First-principles data

4H-SiC, Be<sub>Si</sub>, 4H polytype, charge -1, spin 1/2, on the hexagonal site of Si, about Cs symmetry, nucleus: C with 1 Be at 1.83 Å and 3 Si at 1.85 to 1.86 Å, 3.21 Å from the atom with the most spin, mean of 2 alike by r²SCAN on HSE06 geometries → atomic spin population (Voronoi partitioning) 0.046 electrons
baddeleyite-type HfO<sub>2</sub>, Si<sub>Hf</sub>-Si<sub>Hf</sub>, charge +1, spin 1/2, about C1 symmetry, nucleus: Si with 4 O at 1.65 to 1.71 Å, part of the defect, 3.2 Å from the atom with the most spin by HSE06 hybrid DFT → atomic spin population (Voronoi partitioning) 0.000 electrons
Si-I, Ga<sub>Si</sub>-Cr<sub>i</sub>, charge 0, spin 5/2, about C3v symmetry, nucleus: Ga with 4 Si at 2.33 to 2.47 Å and 1 Cr at 2.51 Å, part of the defect, 2.51 Å from the atom with the most spin by DD-PBE0 on HSE06 geometries → atomic spin population (Voronoi partitioning) 0.073 electrons
rutile SnO<sub>2</sub> (space group #136), Au<sub>Sn</sub>, charge -1, spin 1, about D2h symmetry, nucleus: Sn with 6 O at 2.02 to 2.08 Å, 3.2 Å from the atom with the most spin, mean of 2 alike by r²SCAN on HSE06 geometries (remark: the ground state is unsure) → atomic spin population (Voronoi partitioning) 0.002 electrons
zinc-blende GaP (space group F-43m), Nb on Ga's site, charge +1, spin 1/2, about D2d symmetry, nucleus: P with 4 Ga at 2.35 to 2.36 Å, 4.55 Å from the atom with the most spin, mean of 4 alike by DD-PBE0 on HSE06 geometries → atomic spin population (Voronoi partitioning) 0.003 electrons